| crystal | symmetry | functional | elastic tensor component C44 [GPa] | polycrystalline Poisson's ratio ν (Hill average) | polycrystalline longitudinal elastic wave velocity v_l [km s⁻¹] | transverse acoustic velocity v_T in polycrystalline form [km s⁻¹] | elastic Debye temperature θ_D [K] |
|---|---|---|---|---|---|---|---|
| Cu5Ag | P4/mmm, tetragonal | MACE-MPA-0 (machine-learned potential) | 69.43 | 0.345 | 4.403 | 2.139 | 303.8 |